At the PBEsol level, rhombohedral LiCu2Rh3S6 (space group R-3) (remark: doubtful) shows a direction-averaged optical dielectric constant of 37.18 and an isotropically averaged refractive index n(λ → ∞) of 6.098.

According to r2SCAN, orthorhombic SrLaAuSTe2 (space group Cmcm) (under biaxial strain of -1.6% in the (001) plane) (remark: doubtful) has a direction-averaged optical dielectric constant of 8.537 and an isotropically averaged refractive index n(λ → ∞) of 2.922.

According to r²SCAN+D4, zinc-blende CdS (space group F-43m) (+1.6% uniaxial strain along [111]) has a direction-averaged optical dielectric constant of 5.508 and an isotropically averaged refractive index n(λ → ∞) of 2.347. When unstrained CdS (hawleyite, F-43m) is measured, the refractive index is 2.5 (at 589 nm). When unstrained CdS (zincblende, F-43m) is measured, the electronic permittivity is 5.27.

According to PBEsol, monoclinic ordered Ba1.5Sr1.5OS2 (space group Cm) has a direction-averaged optical dielectric constant of 4.848 and an isotropically averaged refractive index n(λ → ∞) of 2.202.

At the LDA level, Cs2SnCl3I (space group I4mm) (remark: doubtful) shows a direction-averaged optical dielectric constant of 4.279, an isotropically averaged refractive index n(λ → ∞) of 2.068 and a lowest zone-center optical phonon frequency (negative if imaginary) of 20.09 cm-1.

At the PBEsol level, orthorhombic Ba2BiInS5 (space group Cmc21) shows a direction-averaged optical dielectric constant of 7.221 and an isotropically averaged refractive index n(λ → ∞) of 2.687.

At the r2SCAN level, K2NaVO8 (space group I-42m) shows a direction-averaged optical dielectric constant of 2.864 and an isotropically averaged refractive index n(λ → ∞) of 1.692.

According to PBEsol, tetragonal SrCaSF2 (space group P4/mmm) (superlattice with a 2 + 2 repeat) has a direction-averaged optical dielectric constant of 3.878, an isotropically averaged refractive index n(λ → ∞) of 1.969 and a birefringence (n_e − n_o) of -0.166.

At the HLE16 level, tetragonal Rb2AlH5 (space group P4/mmm) shows a direction-averaged optical dielectric constant of 2.518, an isotropically averaged refractive index n(λ → ∞) of 1.587 and a birefringence (n_e − n_o) of 0.121.

According to PBEsol, cubic RbTaF6 (space group Fm-3m) (uniaxially strained by +3% along [111]) has a direction-averaged optical dielectric constant of 1.707, an isotropically averaged refractive index n(λ → ∞) of 1.306 and a birefringence (n_e − n_o) of 0.002.

According to HLE16, KNa3O2 (space group P-4m2) has a direction-averaged optical dielectric constant of 2.396 and an isotropically averaged refractive index n(λ → ∞) of 1.548.

According to r²SCAN+D3(BJ), rhombohedral Na3WO3F3 (space group R3) has a direction-averaged optical dielectric constant of 2.417, an isotropically averaged refractive index n(λ → ∞) of 1.554 and a birefringence (n_e − n_o) of -0.082.

According to r²SCAN+D3(BJ), monoclinic GaAlS3 (space group Cc) has a direction-averaged optical dielectric constant of 4.947 and an isotropically averaged refractive index n(λ → ∞) of 2.224.

According to PBEsol, Cu3TaSe2STe (space group Cm) has a direction-averaged optical dielectric constant of 7.927 and an isotropically averaged refractive index n(λ → ∞) of 2.815.

According to LDA, tetragonal ordered Sn0.75Ge0.25O2 (space group P-4m2) has a direction-averaged optical dielectric constant of 4.020, an isotropically averaged refractive index n(λ → ∞) of 2.005 and a birefringence (n_e − n_o) of 0.012.

According to PBEsol, Zn3ZrTi2N6 (space group P31m) has a direction-averaged optical dielectric constant of 10.96 and an isotropically averaged refractive index n(λ → ∞) of 3.310.

At the PBEsol level, trigonal Sr3Al2MoO9 (space group P-3m1) shows a direction-averaged optical dielectric constant of 5.101 and an isotropically averaged refractive index n(λ → ∞) of 2.259.

At the PBEsol level, orthorhombic Al4NP2As (space group Pmm2) (uniaxially strained by -0.5% along [001]) (remark: doubtful) shows a direction-averaged optical dielectric constant of 9.210 and an isotropically averaged refractive index n(λ → ∞) of 3.035.

At the PBEsol level, cubic LaPdSb (space group F-43m) (remark: doubtful) shows a direction-averaged optical dielectric constant of 18.40, a direction-averaged lattice contribution to the thermal conductivity at room temperature of 2.355 W m⁻¹ K⁻¹, a mean κ_lat of the monoisotopic crystal at room temperature of 2.374 W m⁻¹ K⁻¹ and an isotropically averaged refractive index n(λ → ∞) of 4.289.

At the r²SCAN+D3(BJ) level, rhombohedral BaZrO3 (space group R-3) shows a direction-averaged optical dielectric constant of 3.937, an isotropically averaged refractive index n(λ → ∞) of 1.984 and a birefringence (n_e − n_o) of -0.076. As measured, BaZrO3 (Pm-3m) has an electronic permittivity of 4.

At the r2SCAN level, triclinic In2AlGa3P6 (space group P1) shows a direction-averaged optical dielectric constant of 9.137 and an isotropically averaged refractive index n(λ → ∞) of 3.023.

At the PBEsol level, cubic MgInBr3 (space group Pm-3m) shows a direction-averaged optical dielectric constant of 4.699, an isotropically averaged refractive index n(λ → ∞) of 2.168 and a birefringence (n_e − n_o) of 0.000.

According to r2SCAN, rhombohedral Mg4S5O3 (space group R3) has a direction-averaged optical dielectric constant of 4.920, an isotropically averaged refractive index n(λ → ∞) of 2.218 and a birefringence (n_e − n_o) of 0.145.

At the PBEsol level, Ga2SiTe (space group I-42d) (+2% uniaxial strain along [001], other dimensions held) (remark: doubtful) shows a direction-averaged optical dielectric constant of 14.86 and an isotropically averaged refractive index n(λ → ∞) of 3.855.